Calculations on a neutral copper antisite on the platinum site in monoclinic Co3PtCu4 in P2/m (32-atom supercell, referenced to the pure elements) with DFT (r2SCAN) yield a formation enthalpy of 0.39 eV.

Calculations on tungsten replacing niobium in tetragonal NbMo7 in P4/mmm (on 1 of 4 sublattice sites) with DFT (PBEsol) yield a density of states within about 0.4 eV of the Fermi energy of 0.569 states/eV per atom.